| compound | symmetry | system | method | remark | result |
|---|---|---|---|---|---|
| 6-atom platinum cluster on the (0001) surface of ruthenium | - | lowest flat-lying form | r²SCAN+rVV10 | - | shortest Pt-Pt distance within the cluster 2.66 Å; shortest distance to a surface Ru atom 2.57 Å; net Bader charge on the cluster -1.62 e; net Hirshfeld spin moment on the cluster 0.0 μB; adhesion energy against the free cluster frozen in this shape (positive if bound) 18.10 eV |
| gaseous Mo(cod)(CO)2 | - | name: dicarbonyl(1,5-cyclooctadiene)molybdenum | ωB97M-V//ωB97X-D3(BJ) | - | change in the cation's energy on relaxing from the neutral's geometry -0.29 eV; change in the anion's energy on relaxing from the neutral's geometry -0.17 eV |
| amorphous Al2O3 with 7.2 OH per nm² | - | reaction C4H12NSi* + H2 → C4H13NSi + H* at a full inhibitor layer of bis(dimethylamino)dimethylsilane (bound by SiMe2(NMe2)2 + H* → SiC4H12N* + C2H7N; 1.8 per nm²), 1.11 nm² cell | r²SCAN+rVV10 | this method missed its lab check on layers' densities and losses; one patch of a glass that a learned potential made; the slab has a lower form | activation barrier (from the adsorbed state) 2.56 eV; transition-state energy (relative to the separated reactants) 2.46 eV; reaction energy (from the separated reactants to the adsorbed products) 1.44 eV; reaction energy (from the separated reactants to the separated products) 2.18 eV; reaction energy (from the separated reactants to the separated products, with the surface annealed) 2.03 eV; desorption energy of the gaseous product 0.74 eV |
| bare amorphous HfO2 | - | reaction Hf(NMe2)4 → Hf(NMe2)3* + NMe2* (Hf(NMe2)4 = tetrakis(dimethylamido)hafnium), 1.19 nm² cell, gas at 10 Pa | transition-state theory on rev-vdW-DF2//r²SCAN+rVV10 | this method missed its lab check on sticking probabilities; one patch of a glass that a learned potential made; other bonds change too; the adsorbed molecule has a nearly broken bond | log10 of the net rate per site in s⁻¹, ignoring competing reactions (150 °C) 4.1; log10 of the net rate per site in s⁻¹, ignoring competing reactions (250 °C) 4.1; log10 of the net rate per site in s⁻¹, ignoring competing reactions (350 °C) 4.0; log10 of the net rate per site in s⁻¹, ignoring competing reactions (450 °C) 4.0 |
| (Dy, Ta) co-doped rutile TiO2 with 1 Dy and 1 Ta on Ti sites in 8 formula units | - | lowest arrangement found, stress-free, space group Cm, the ideal rutile cell's axes a ≤ b, single domain at 0 K and fixed strain | DFT-LDA | the same calculation in r2SCAN+rVV10 missed its lab check; the cell is polar, so this may be a frozen ferroelectric's response; its symmetry isn't settled; undoped rutile TiO2 comes out much too soft | lowest principal static permittivity 85.3; middle principal static permittivity 106; lower bound on the highest principal static permittivity 130 |
| Ru(EtCp)2 adsorbed on Al-terminated RuAl(100) | - | - | RPBE//rev-vdW-DF2 | the same calculation in rev-vdW-DF2 missed its lab check | adsorption energy (negative if bound) 0.29 eV; formation energy (against Ru(s), CH4(g) and H2(g)) 16.28 eV |
| wurtzite AlN | P6_3mc | O_N-S_N associate, charge 0, atom: S with 4 Al at 2.19 to 2.37 Å and 1 O at 2.71 Å, part of the defect | r²SCAN ΔSCF | such values missed their lab check, which had only other elements | core-level S 2p binding-energy shift (relative to S on N's site at charge +1) -0.82 eV; initial-state part of the S 2p shift (relative to S on N's site at charge +1) -0.78 eV; final-state (screening) part of the S 2p shift (relative to S on N's site at charge +1) -0.04 eV |
| gas-phase fragmentation of the HfH2F⁻ anion to HfH2⁻ and atomic fluorine | - | - | ωB97M-V//ωB97X-D3(BJ) | not checked against measurements | dissociation energy at 0 K 7.11 eV |
| gas-phase SiH2Br fragmenting into SiHBr and atomic hydrogen | - | - | PBE0-D3(BJ)//ωB97X-D3(BJ) | not checked against measurements | bond dissociation energy at 0 K 2.57 eV |
| elementary step CH3C(C)CH* + * → CH3CC* + CH* on Si-terminated Mo3Si(110) | - | - | optB88-vdW//rev-vdW-DF2 | the same calculation in rev-vdW-DF2 missed its lab check | activation barrier from the adsorbed reactant 1.58 eV |
| Si2H6* → SiH3SiH2* + H* on Mo(110) already carrying 2.9 × 10¹⁴ (CH3)3CN/cm² | - | 1.75 nm² cell | optB88-vdW//rev-vdW-DF2 | the same calculation in rev-vdW-DF2 missed its lab check on clean surfaces' barriers; an adsorbed state may be short-lived; the saddle is mainly another motion than the bond's breaking | reverse activation barrier from the separately adsorbed products 2.72 eV |
| the gas-phase dissociative electron attachment e⁻ + CoCp(CO)(NH3) → CoCp(CO)⁻ + NH3 | - | - | PBE0-D3(BJ)//ωB97X-D3(BJ) | not checked against measurements; a ground state's spin is unsure | thermochemical threshold energy at 0 K -0.29 eV |
| low-density a-InGaZnO4 (ρ = 5.53 g/cm³) | - | O atom (bonded to 1 In, 1 Ga and 1 Zn; 3.84 Å from the defect) at an O vacancy holding two H (charge +2; as one H on metal and a hydroxyl; the missing O was bonded to 1 In, 1 Ga and 1 Zn; nearest metals Zn at 1.9 Å, In at 2.1 Å, Ga at 2.7 Å, Zn at 3.4 Å and Zn at 3.4 Å) | LAK on r²SCAN geometries | such values missed their lab check; a learned potential made the glass; the sign means little, as η is near 1 | quadrupole coupling C_Q of ¹⁷O 4.28 MHz |
| hexafluorobutadiene adsorbed on Si(110), with one H on each top Si atom | - | coverage 0.80 per nm², intact | r²SCAN+rVV10 | - | shortest nonbonded distance from adsorbate C to surface H 2.75 Å |
| zinc blende GaAs | - | O_As center | HSE06 hybrid DFT | - | distance from the O atom to its nearest neighbour, Ga (charge +1) 2.03 Å; displacement of the O atom from the lattice site (charge +1) 0.47 Å; distance from the O atom to its nearest neighbour, Ga (charge -1) 1.93 Å; displacement of the O atom from the lattice site (charge -1) 0.77 Å |
| the gas-phase ion-pair formation e⁻ + InH2(NHtBu) → InH(NHtBu)⁺ + H⁻ + e⁻ | - | - | PBE0-D3(BJ)//ωB97X-D3(BJ) | not checked against measurements | thermochemical threshold energy at 0 K 8.52 eV |
| N vacancy near the interface of Si3N4 on the polar faces of Al0.25Ga0.75N | - | 1.8 Å into the amorphous Si3N4 from interface 2, the N face, (000-1), of Al0.25Ga0.75N against Si3N4, at a site bonded to 3 Si | HSE06 hybrid DFT | one site in one model | net spin moment (charge state +3) 0.00 μB; shortest distance across the vacancy, Si-Si (charge state +3) 4.65 Å |
| Cu | Fm-3m | P on Cu's site | r2SCAN meta-GGA | the same calculation in PBEsol missed its lab check | relaxation volume 1.3 Å³; slope of the formation energy with tensile biaxial strain in the (111) plane -17 meV/%; slope of the formation energy with tensile strain under uniaxial stress along [100] -2 meV/% |
| bare TiN(100) | - | reaction [C4H7O]* + RuCp2 → C5H5* + [C4H7O]Ru(C5H5)* (RuCp2 = bis(cyclopentadienyl)ruthenium) at a full inhibitor layer of butanal (bound by butanal → C4H7O* + ½ H2; 5.6 per nm²), 1.78 nm² cell | r²SCAN+rVV10 | not checked against measurements; from a constrained structure, not a true saddle | transition-state energy (relative to the separated reactants) 5.17 eV; activation barrier (from the adsorbed state) 5.80 eV |
| gas-phase reaction InCl3 + HI → InCl2I + HCl | - | - | transition-state theory with Eckart tunneling on ωB97M-V//ωB97X-D3(BJ) | this method missed its lab check on rates; overstated, as the saddle lies below the reactants | log10 of the reaction probability per collision (100 °C, high-pressure limit) -2.5; log10 of the reaction probability per collision (200 °C, high-pressure limit) -2.8; log10 of the reaction probability per collision (300 °C, high-pressure limit) -2.9; log10 of the reaction probability per collision (400 °C, high-pressure limit) -3.0 |
| SrAu3Ge | P4/nmm | r2SCAN structure | r²SCAN+SOC | - | mean Fermi velocity 7.36 ×10⁵ m/s |
| the reaction Ta(HI)(NH)I4* → Ta(NH)I4* + HI* on N-terminated ε-TaN(10-11) | - | - | harmonic transition-state theory on rev-vdW-DF2 | this method missed its lab check on barriers; a reactant or product has no intact minimum; further bonds break past the saddle | log10 of the backward rate constant in s⁻¹ (300 °C, per site at unit coverages) -14.7 |
| GaP | F-43m | germanium on a phosphorus site at a coherent twin boundary (CTB) on (111), a rotation twin, charge -1 | r²SCAN (VASP) | not checked against measurements; uncertain by about 0.005 eV from the potential step across the fault | segregation energy (on the site nearest the fault plane, negative if bound, from the side of the polar fault on which the guest's energy is lower) 0.001 eV; segregation energy (on the lowest site near the fault, negative if bound, from the side of the polar fault on which the guest's energy is lower) -0.001 eV |
| amorphous In-Ga-Zn oxide (In:Ga:Zn = 3:1:1) | - | In atom (with a share of the trapped electrons; neighbours O at 2.12, 2.12, 2.32 and 2.50 Å; nearest metal Ga at 2.71 Å; 1.69 Å from the defect) at an O vacancy (charge 0; the missing O was bonded to 3 In and 1 Ga; nearest metals In at 1.7 Å, Ga at 1.7 Å, In at 2.6 Å, In at 2.8 Å and In at 3.5 Å) | r2SCAN meta-GGA | a learned potential made the glass | gain of s electrons in the atom's sphere (relative to the same atom without the defect) 0.12 |
| a shorted capacitor of tetragonal (P4mm) PbTiO3 (001) between Pt(001) electrodes | - | 17 cation planes thick, ending in PbO, fcc Pt strained to fit the film, abrupt single-domain model, with Ca in place of all the outermost cations at its top interface, at the top electrode | r²SCAN+rVV10 | this method missed its lab check; carriers spilled into the film in r2SCAN+rVV10, so barriers and fields reflect a pinned band edge, not the interface; includes any change in the interface's bonding | change in the electron barrier on polarization switching (pointing away from the electrode minus toward it) 1.96 eV; change in the electron barrier on polarization switching (pointing away from the electrode minus toward it, scaled to a thick film) 2.62 eV; effective screening length 0.126 Å |
| ZrO2, o-phase, Pbca, antipolar | - | clamped to the polar phase's (001) plane at -2% biaxial strain, in its own lowest orientation | HSE06 on r²SCAN+rVV10 geometries | not checked against measurements | highest filled level relative to the polar Pca21 film's (aligned at the anions) -0.13 eV; lowest empty level relative to the polar Pca21 film's (aligned at the anions) -0.19 eV |
| gaseous Mo(allyl)3 | - | name: tris(allyl)molybdenum | B2GP-PLYP-D3(BJ)//ωB97X-D3(BJ) | not checked against measurements | vertical ionization energy 7.04 eV; vertical electron affinity 1.19 eV; adiabatic electron affinity 1.53 eV; anion vertical detachment energy 1.99 eV |
| quartz (SiO2) | P3_221 | Ir_Si center, net spin 2 μB at charge -1 and 1 μB at charge -2 | HSE06 + one-dimensional multiphonon theory | from an extrapolated curve; the repulsion is overstated; such values missed their lab check badly, and real capture can be far faster | direct multiphonon capture cross-section at 300 K (electron capture at charge -1) 1.5e-20 cm²; direct multiphonon capture cross-section at 150 K (electron capture at charge -1) 6.8e-22 cm²; direct multiphonon capture cross-section at 450 K (electron capture at charge -1) 6e-20 cm²; direct multiphonon capture coefficient at 300 K (electron capture at charge -1) 2.5e-13 cm³/s; activation energy of the capture cross-section near 300 K (electron capture at charge -1) 0.10 eV |
| TiO2 in the rutile structure | - | (111) film at +1% biaxial strain, space group C2/c, the ideal rutile cell's axes a ≤ b | DFT-LDA | the same calculation in PBEsol on the r2SCAN+rVV10 structure missed its lab check; its symmetry isn't settled | optical permittivity along a 7.34; optical permittivity along b 7.34; optical permittivity along c 8.90 |
| zinc blende SiGe | F-43m | S_Si center, an ordered alloy, net spin 1 μB at charge +1 and 0 μB at charge 0 | HSE06 hybrid DFT | - | transition level above valence band (+1/0) 0.78 eV; transition level below conduction band (+1/0) 0.31 eV |
| wurtzite GaN | P6_3mc | Na_Ga center, charge -1, spin 1/2, about Cs symmetry, nucleus: Na with 4 N at 2.19 to 2.26 Å, part of the defect, 2.26 Å from the atom with the most spin | DD-PBE0 on HSE06 geometries | - | quadrupole coupling eQVzz/h of ²³Na 5.97 MHz; net spin on the atom (in its Voronoi cell) 0.023 electrons |
| one Ge atom dissolved in the fluorosilicate dielectric (SiOF) with 7% F | - | charge +2, Fermi level at mid-gap, mean over cells' lowest sites | PBEsol on r²SCAN geometries | not checked against measurements; the glass is a bond-switching model | solution energy (against bulk Ge) 3.94 eV; solution energy (against a free Ge atom) -0.21 eV |